BiHfTaO₆ [P3̄1c, #163] was studied in r²SCAN, where its VB1–VB2 splitting equals 1.18 eV.